Simulation summary

formula; theory; result
P-1 HfZrO4(001) [baddeleyite (001)] on R-3m Bi2GeTe4(0001); r2SCAN+rVV10 with HSE06 band edges; hole barrier from the film into the substrate -2.94 eV
P-4m2 InGaP2(112) [zincblende (110)] on Fd-3m La2Zr2O7(110); r2SCAN+rVV10 with HSE06 band edges; "hole barrier from the film into the substrate 2.80 eV; electron barrier from the substrate into the film -0.96 eV"